First-principles data

Ru (0001), bare, reaction Hf(NMe2)4 → C8H23HfN4* + H* (by C-H scission; Hf(NMe2)4 = tetrakis(dimethylamido)hafnium) at a full inhibitor layer of acetylacetone (enol) (bound by Hacac → C5H7O2* + ½ H2; 2.5 per nm²), 1.57 nm² supercell; r2SCAN+rVV10 (remark: the inhibitors move aside, over an unknown barrier); reacting C-H distance at the transition state 1.41 Å; reacting H-Ru distance at the transition state 1.86 Å; reacting C-Ru distance at the transition state 2.97 Å
bare W(110), reaction Hf(NMe2)4 → C8H23HfN4* + H* (by C-H scission; Hf(NMe2)4 = tetrakis(dimethylamido)hafnium) at a full inhibitor layer of 1,3-diisopropylimidazol-2-ylidene (bound by IiPr → C9H15N2* + ½ H2; 1.3 per nm²), less one molecule per cell,, 1.48 nm² cell; r2SCAN+rVV10 (remark: an unconfirmed saddle); reacting C-H distance at the transition state 1.45 Å; reacting H-W distance at the transition state 1.82 Å; reacting C-W distance at the transition state 2.42 Å
Mo (110), bare, reaction SiH2(NEt2)2 → C8H21N2Si* + H* (by C-H scission; SiH2(NEt2)2 = bis(diethylamino)silane) at a full inhibitor layer of (dimethylamino)trimethylsilane (bound by SiMe3(NMe2) → SiC5H14N* + ½ H2; 2.0 per nm²), 1.54 nm² supercell; r2SCAN+rVV10 (remark: the inhibitors move aside, over an unknown barrier); reacting C-H distance at the transition state 1.52 Å; reacting H-Mo distance at the transition state 1.82 Å; reacting C-Mo distance at the transition state 2.40 Å
Cu (111), bare, reaction Zr(NMe2)4 → C8H23N4Zr* + H* (by C-H scission; Zr(NMe2)4 = tetrakis(dimethylamido)zirconium) at a full inhibitor layer of acetic acid (bound by AcOH → C2H3O2* + ½ H2; 6.7 per nm²), 1.48 nm² supercell; r2SCAN+rVV10 (remark: an unconfirmed saddle; the inhibitors move aside, over an unknown barrier); reacting C-H distance at the transition state 1.51 Å; reacting H-Cu distance at the transition state 1.90 Å; reacting C-Cu distance at the transition state 3.27 Å